When Nb at the U position (Nb_U) in UH₂O₄ in No. 64 (1 out of 8) is calculated with MACE-MPA-0+D3(BJ) (machine-learned potential), the substitution energy E_sub is 5.5 eV.